{"compound": "Ag2TiGaO4", "space_group": "C2/m", "method": "MACE-MPA-0 (machine-learned potential)", "bulk modulus B [GPa]": 126}
{"compound": "ordered Sn0.625Ge0.375O", "space_group": "P4mm", "method": "DFT (LDA)", "remark": "doubtful: the gap is so narrow that the bands may be inverted", "effective mass of electrons [m0]": 0.25}
{"compound": "C8H5BrN2O6", "space_group": "P-1", "method": "rVV10", "bulk modulus B [GPa]": 14}
{"compound": "ordered Al0.5Ga0.5Te", "space_group": "Cm", "system": "+3% biaxial strain in the (001) plane", "method": "rVV10", "strain energy E_s [meV per atom]": 12.32, "mean in-plane stress σ_∥ (positive = tensile) [GPa]": 1.953}